{"formula": "La2Pt3ZnSi4", "sg": "P-4m2", "xc": "r²SCAN", "average atomic basin volume of lanthanum from Bader analysis [Å³]": 20.3, "average atomic basin volume of platinum from Bader analysis [Å³]": 24.1, "average atomic basin volume of zinc from Bader analysis [Å³]": 14.3, "average atomic basin volume of silicon from Bader analysis [Å³]": 14.0}
{"formula": "cubic Ir1 Ni4 Ta1", "sg": "#216", "xc": "r²SCAN", "average atomic basin volume of tantalum from Bader analysis [Å³]": 12.4, "average atomic basin volume of nickel from Bader analysis [Å³]": 10.4, "average atomic basin volume of iridium from Bader analysis [Å³]": 17.9}
{"formula": "monoclinic Au6 In1 Ti2", "sg": "#12", "xc": "r²SCAN", "average atomic basin volume of titanium from Bader analysis [Å³]": 10.2, "average atomic basin volume of gold from Bader analysis [Å³]": 20.4, "average atomic basin volume of indium from Bader analysis [Å³]": 15.1}
{"formula": "tetragonal Al1 Au1 Mg2 Se4", "sg": "#121", "xc": "r2SCAN+rVV10", "average atomic basin volume of magnesium from Bader analysis [Å³]": 6.7, "average atomic basin volume of gold from Bader analysis [Å³]": 27.9, "average atomic basin volume of aluminum from Bader analysis [Å³]": 6.2, "average atomic basin volume of selenium from Bader analysis [Å³]": 37.9}
{"formula": "tetragonal Be1 Hg1 Te2", "sg": "#122", "xc": "r2SCAN+rVV10", "average atomic basin volume of mercury from Bader analysis [Å³]": 28.2, "average atomic basin volume of beryllium from Bader analysis [Å³]": 3.1, "average atomic basin volume of tellurium from Bader analysis [Å³]": 39.8}
{"formula": "tetragonal Cr1 Ga2 Mn1 Pd4", "sg": "#123", "xc": "r²SCAN", "average atomic basin volume of chromium from Bader analysis [Å³]": 11.0, "average atomic basin volume of manganese from Bader analysis [Å³]": 10.7, "average atomic basin volume of palladium from Bader analysis [Å³]": 17.2, "average atomic basin volume of gallium from Bader analysis [Å³]": 13.0}
{"formula": "rhombohedral Ca12 Mg1 Sr6", "sg": "#148", "xc": "r²SCAN", "average atomic basin volume of strontium from Bader analysis [Å³]": 34.5, "average atomic basin volume of calcium from Bader analysis [Å³]": 47.8, "average atomic basin volume of magnesium from Bader analysis [Å³]": 86.5}
{"formula": "La2IrPt3Ge4", "sg": "P-4m2", "xc": "r²SCAN", "average atomic basin volume of lanthanum from Bader analysis [Å³]": 20.7, "average atomic basin volume of iridium from Bader analysis [Å³]": 21.9, "average atomic basin volume of platinum from Bader analysis [Å³]": 22.6, "average atomic basin volume of germanium from Bader analysis [Å³]": 15.2}